Calculations on HgCu5 (Amm2) with BEEF-vdW yield a density of states within about 0.2 eV of the Fermi level of 0.286 states/eV per atom and an energy relative to the P-62m structure of 26.63 meV/atom.

Calculations on Zr4VC4 (I4/m) with PBEsol+SOC yield a density of states within about 0.2 eV of the Fermi level of 0.478 states/eV per atom, a largest spin moment on one atom of 0.620 μB and a largest orbital moment on one atom, in size of 0.010 μB.

Calculations on orthorhombic CoB (Pnma) (applied [100]–[010] shear of +3%) with optB88-vdW (remark: doubtful: the average over energy may be far from the value at the Fermi level itself, and can even change the other way) yield a density of states within about 0.2 eV of the Fermi level of 0.201 states/eV per atom.

Calculations on WAu3 (Pmmn) (-0.75% uniaxial strain along [010]) with HSE yield a density of states within about 0.2 eV of the Fermi level of 0.796 states/eV per atom, an energy relative to the unstrained cell of 0.348 meV/atom and a uniaxial stress, positive in tension of -0.954 GPa.

With GGA-PBEsol, we obtain for orthorhombic Ti2NbCu3 (Amm2) a density of states within about 0.2 eV of the Fermi level of 0.778 states/eV per atom.

With r2SCAN+D3(BJ), we obtain for hexagonal V3Se4Te2 (P-6m2) a density of states within about 0.2 eV of the Fermi level of 0.194 states/eV per atom, a spin polarisation near the Fermi level of 10.51 % and a largest spin moment on one atom of 1.200 μB.

Calculations on cubic LaLi5 (F-43m) with r²SCAN yield a density of states within about 0.2 eV of the Fermi level of 0.567 states/eV per atom, a shear modulus (Hill average) of 8.75 GPa, a Young's modulus (Hill average) of 22.42 GPa, an elastic constant C11 of 27.78 GPa, an elastic constant C12 of 11.69 GPa and an elastic constant C44 of 9.25 GPa.

Calculations on tetragonal Ni5AlSe2 (I4/mmm) (+2.25% biaxial strain parallel to (001)) with rev-vdW-DF2 yield a density of states within about 0.2 eV of the Fermi level of 0.607 states/eV per atom, an energy relative to the unstrained cell of 5.912 meV/atom and a mean in-plane stress, positive in tension of 2.829 GPa.